{"compound": "TlPuSn2Cl8", "space_group": "P-1", "method": "r2SCAN+rVV10", "distance to the next valence band of its spin [eV]": 0.15, "distance to the valence top of the other spin [eV]": 1.08}